| Crystal | Space group | Functional | V/N [Å^3/atom] |
|---|---|---|---|
| InGaAs2 | P4/mmm | LDA | 20.2 |
| Ag6NiRh2Au3 | Cmmm | PET-OMat-S (machine-learned potential) | 16.6 |
| NaBaAgSnSe4 | I-4 | r²SCAN+SOC | 29.2 |
| La<sub>3</sub>Pt<sub>3</sub>InSn<sub>2</sub> | Amm2 | HSE12s | 23.7 |
| W<sub>3</sub>Cu<sub>2</sub>Al<sub>4</sub> | C2/m | PBEsol | 14.2 |
| W<sub>3</sub>Sn | Pm-3n | WC | 16.6 |
| Ag7Au2Cu | Pm | r²SCAN | 16.8 |
| BaCoS<sub>2</sub>O<sub>8</sub> | C2/m | r²SCAN | 13.8 |
| LuCuO<sub>3</sub> | R-3c | r²SCAN | 10.4 |
| Hf<sub>2</sub>Sn | Cmcm | r²SCAN | 21.2 |
| VMoRu<sub>6</sub> | Amm2 | PET-OMAD-S (machine-learned potential) | 13.5 |
| SrCuBiS<sub>3</sub> | P2<sub>1</sub>/m | PBEsol | 23.0 |